TiMo$_{3}$Al$_{2}$C$_{2}$ (space group No. 156), +2% [0001] uniaxial strain, lateral dimensions fixed / DFT-PBEsol (remark: doubtful: the k-mesh, or the interpolation on it, may be too coarse) / electronic density of states near the Fermi level (within about 0.2 eV): 0.400 states/eV per atom
PbSi3C2Ge2 (space group P3m1) / DFT-PBE / electronic density of states near the Fermi level (within about 0.2 eV): 0.212 states/eV per atom
MoReS$_{4}$ (space group No. 187) / PBE+D3(BJ) / electronic density of states near the Fermi level (within about 0.2 eV): 0.570 states/eV per atom
Ce$_{2}$SbO$_{2}$ (space group No. 139) / SCAN / electronic density of states near the Fermi level (within about 0.2 eV): 1.044 states/eV per atom / spin polarization ratio near the Fermi energy: 83.57 % / maximum local spin moment: 0.606 Bohr magnetons